K2RbH2F [I4/mmm], neutral F monovacancy (V_F), supercell size: 30 atoms by DFT-LDA => net spin magnetisation per cell 1 μ_B, highest spin moment of any atom 0.127 μ_B
TaZrO4 [P-1], substitutional vanadium on the Zr site, substituted fraction x = 1/6 by r2SCAN meta-GGA => electronic DOS in a window of about ±0.4 eV centered on the Fermi energy 0.350 states/eV per atom, spin polarization around the Fermi energy -23.68 %, highest spin moment of any atom 2.243 μ_B
HfFePd6 [P63/mmc], Au substituting for Pd (site 2 of 2), 1 in 24 by MS-B86bl => electronic DOS in a window of about ±0.4 eV centered on the Fermi energy 0.525 states/eV per atom, spin polarization around the Fermi energy -24.51 %, net spin magnetisation per cell 16.83 μ_B, highest spin moment of any atom 3.539 μ_B
SnCu2Sr (11-20) [R-3m], 8.9 Å thick film by PET-MAD-S 1.6 (machine-learned potential) => surface energy γ 0.94 J/m²
MoHfGe (100) [Pnma], 10.4 Å thick film by rev-vdW-DF2 => electronic DOS in a window of about ±0.2 eV centered on the Fermi energy 0.600 states/eV per atom
ordered Sr1.5Ca1.5Ga2P4 [C2] by MACE-MPA-0+D3(BJ) (machine-learned potential) => Hill-averaged shear modulus GH 30.44 GPa, Hill Young's modulus EH 77.79 GPa, maximum zone-centre phonon frequency ω_max of the modelled cell 356.4 1/cm, mixing enthalpy with respect to C2/c Sr3Ga2P4 and C2/c Ca3Ga2P4 9.112 meV/atom, isotropic Poisson ratio (VRH) 0.278, polycrystalline longitudinal sound velocity 5.203 km s⁻¹
HfSeHBr [R3m], sheet, 2 layers by rVV10 => harmonic average of the effective mass of holes over crystal directions 0.579 mₑ
CrNaRb2F6 [Fm-3m], substitutional Sr on the Rb site (Sr_Rb), substituted fraction x = 1/6 by HSE06 hybrid DFT => calculated maximum gap around the Fermi energy 3.331 eV, calculated ε(lowest unoccupied) − ε(highest occupied) 0.000 eV, net spin magnetisation per cell 10 μ_B, highest spin moment of any atom 2.987 μ_B
Cd6S4SeTe [R3] by r²SCAN+D3(BJ) => calculated maximum gap around the Fermi energy 1.250 eV, calculated ε(lowest unoccupied) − ε(highest occupied) 1.250 eV
Cu3YSe3 [R-3], substitutional Mg on the Cu site (Mg_Cu), substituted fraction x = 1/12 by DFT (PBEsol) => ΔE_sub -0.13 eV
Ti2Sc2Ge2N (100) [I4/mmm], 10.0 Å thick film by HSE06 hybrid DFT => calculated VBM–CBM gap 0.00 eV
Ga4HgSb4Te [R3m], substitutional Sn on the Sb site (Sn_Sb) (site 3 of 4), substituted fraction x = 1/16 by HSE06 hybrid DFT (remark: doubtful: it includes the strain energy of another functional's geometry) => ΔE_sub 1.03 eV